Simulation summary

- amorphous InGaZnO4, In atom (bonded to 5 O at 2.06 to 2.20 Å), defect-free, quenched sample 5: HSE06 on r2SCAN geometries (remark: such values missed their lab check, which had only other elements; a learned potential made the glass; the sign means little, as η is near 1) ¹¹⁵In quadrupolar coupling constant C_Q -79 MHz